PBEsol ΔSCF on r²SCAN+rVV10 geometries predicts that a surface Mo atom (bonded to O and 10 Mo, and to N of the adsorbate; 1.1 Å below the adsorbate-free surface's top heavy atom) beside intact adsorbed benzotriazole on Mo(110), with half a layer of O in threefold hollows (2×1) (coverage 0.89 per nm²) (remark: its lab check passed, but had no case like this) has a binding energy of the Mo 3d5/2 photoemission line (zero at the Fermi level, calibrated using one measured line) of 228.01 eV and a Mo 3d5/2 BE shift from the substrate signal of 0.12 eV.